Computed values

[r²SCAN] CuSe in I4/m, on the lattice of AuSe: average nearest-neighbor distance = 2.376 Å, average Cu-site bond length (4 nearest neighbors) = 2.547 Å
[r²SCAN] Au3Cd in No. 139, under uniaxial strain of +2% in the [110] direction, other dimensions fixed: average nearest-neighbor distance = 2.943 Å, shortest Cd–X distance (X in the first shell) = 2.943 Å, maximum distance from Cd to its first-shell neighbors = 3.002 Å
[r2SCAN+D3(BJ)] Al2P4N3As3 in No. 38, in the Al2B4N3As3 lattice: average nearest-neighbor distance = 1.829 Å
[r²SCAN] Ru5Ge in Cmmm, +4.5% shear strain between [001] and [100]: average nearest-neighbor distance = 2.591 Å, shortest Ge–X distance (X in the first shell) = 2.614 Å, maximum distance from Ge to its first-shell neighbors = 2.781 Å
[r²SCAN] Ba4Ca2SnGeTe8 in C2/m, +1.5% shear strain between [001] and [010]: average nearest-neighbor distance = 3.251 Å, shortest Ca–X distance (X in the first shell) = 3.204 Å, maximum distance from Ca to its first-shell neighbors = 3.265 Å
[r²SCAN] α-TiAu, under uniaxial strain of +1.6% in the [001] direction, other dimensions fixed: average nearest-neighbor distance = 2.732 Å, shortest Au–X distance (X in the first shell) = 2.732 Å, maximum distance from Au to its first-shell neighbors = 3.327 Å
[r²SCAN] ZrCrGe in No. 139, in the ZrVGe lattice: average nearest-neighbor distance = 2.634 Å, average Cr-site bond length (8 nearest neighbors) = 2.610 Å
[HSE] MgHgZnSe3 in Imm2, on the lattice of MgHgZnS3: average nearest-neighbor distance = 2.424 Å, average Se-site bond length (4 nearest neighbors) = 2.456 Å
[GGA-PBEsol] FeRh2Al in No. 123, up-up-down spin configuration: average nearest-neighbor distance = 2.564 Å
[r²SCAN] Cr2P2O7 in P21/c, on the lattice of Co2P2O7: average nearest-neighbor distance = 1.598 Å, average Cr-site bond length (6 nearest neighbors) = 2.134 Å
[GGA-PBEsol] Ir3Sn4 in C2/m, -3.6% uniaxial strain along [100], other dimensions held: average nearest-neighbor distance = 2.632 Å, shortest Sn–X distance (X in the first shell) = 2.583 Å, maximum distance from Sn to its first-shell neighbors = 2.919 Å
[r²SCAN] tetragonal barium titanate, shear strain of +3.6% between the [100] and [001] directions: average nearest-neighbor distance = 2.072 Å, shortest O–X distance (X in the first shell) = 1.846 Å, maximum distance from O to its first-shell neighbors = 2.101 Å
[r²SCAN] VNi5 in No. 65, under uniaxial strain of +3% in the [001] direction, other dimensions fixed: average nearest-neighbor distance = 2.449 Å, shortest Ni–X distance (X in the first shell) = 2.435 Å, maximum distance from Ni to its first-shell neighbors = 2.541 Å
[rVV10] Ti3Se2Te4 in No. 164, in the Zr3Se2Te4 lattice: average nearest-neighbor distance = 2.781 Å, average Ti-site bond length (6 nearest neighbors) = 2.781 Å
[r²SCAN] AgCu2I4 in No. 111, +2% biaxial (110) strain at constant perpendicular cell length: average nearest-neighbor distance = 2.640 Å, shortest I–X distance (X in the first shell) = 2.606 Å, maximum distance from I to its first-shell neighbors = 2.825 Å
[GGA-PBEsol] Cu2CoCrO4 in No. 164, up-up-down spin configuration: average nearest-neighbor distance = 1.860 Å
[r²SCAN] Hf2MoWO10 in Pm, +1% biaxial strain in the (001) plane, other dimensions held: average nearest-neighbor distance = 1.886 Å, shortest O–X distance (X in the first shell) = 1.704 Å, maximum distance from O to its first-shell neighbors = 2.163 Å
[GGA-PBEsol] Gd3NbO7 in No. 20, shear strain of +3% between the [010] and [100] directions: average nearest-neighbor distance = 2.099 Å, shortest Nb–X distance (X in the first shell) = 1.900 Å, maximum distance from Nb to its first-shell neighbors = 2.067 Å
[r²SCAN] nine-layer rhombohedral barium ruthenate, under uniaxial strain of +1.5% in the [1-100] direction, other dimensions fixed: average nearest-neighbor distance = 2.172 Å, shortest O–X distance (X in the first shell) = 1.979 Å, maximum distance from O to its first-shell neighbors = 2.011 Å
[r²SCAN] NiPt3Se4 in No. 69, in the NiPt3S4 lattice: average nearest-neighbor distance = 2.243 Å, average Se-site bond length (4 nearest neighbors) = 2.293 Å
[GGA-PBEsol] iron monoboride in No. 62, 90° spin spiral: average nearest-neighbor distance = 1.955 Å
[GGA-PBEsol] WCo7 in No. 225, +2% biaxial (001) strain at constant perpendicular cell length: average nearest-neighbor distance = 2.511 Å, shortest W–X distance (X in the first shell) = 2.511 Å, maximum distance from W to its first-shell neighbors = 2.536 Å
[HSE] Li2CrBr4 in No. 12, in the Li2CrCl4 lattice: average nearest-neighbor distance = 2.514 Å, mean radius of the first coordination shell around the bromine site = 2.611 Å
[r2SCAN+D3(BJ)] HfZrTaSe6 in No. 156, +1% biaxial (0001) strain at constant perpendicular cell length: average nearest-neighbor distance = 2.656 Å, shortest Zr–X distance (X in the first shell) = 2.674 Å, maximum distance from Zr to its first-shell neighbors = 2.676 Å
[HSE] SrHOBr in No. 186, in the SrHOCl lattice: average nearest-neighbor distance = 1.809 Å, average Br-site bond length (13 nearest neighbors) = 3.205 Å
[r²SCAN] Ge5Si10C in P3m1, +2% biaxial strain in the (0001) plane, other dimensions held: average nearest-neighbor distance = 2.324 Å, shortest Si–X distance (X in the first shell) = 1.930 Å, maximum distance from Si to its first-shell neighbors = 2.434 Å
[r²SCAN] Pt3Fe3Cu2 in Cmmm, on the lattice of Ni3Fe3Cu2: average nearest-neighbor distance = 2.465 Å, average Pt-site bond length (12 nearest neighbors) = 2.528 Å
[r²SCAN] NbPtCu4 in No. 216, +3.6% biaxial (001) strain at constant perpendicular cell length: average nearest-neighbor distance = 2.559 Å, shortest Pt–X distance (X in the first shell) = 2.818 Å, maximum distance from Pt to its first-shell neighbors = 2.997 Å
[r²SCAN] rock-salt GaAs in Fm-3m, on the lattice of GaP: average nearest-neighbor distance = 2.559 Å, average As-site bond length (6 nearest neighbors) = 2.559 Å
[GGA-PBEsol] MgK2SiTeSe3 in No. 8, in the MgTl2SiTeSe3 lattice: average nearest-neighbor distance = 2.610 Å, average K-site bond length (14 nearest neighbors) = 3.593 Å
[r²SCAN] Ir3Pb7 in No. 229, in the Ir3Sn7 lattice: average nearest-neighbor distance = 2.773 Å, mean radius of the first coordination shell around the lead site = 2.875 Å
[r²SCAN] Zr2AgAuCd4 in No. 38, in the Zr2AgAuZn4 lattice: average nearest-neighbor distance = 2.751 Å, average Cd-site bond length (11 nearest neighbors) = 2.848 Å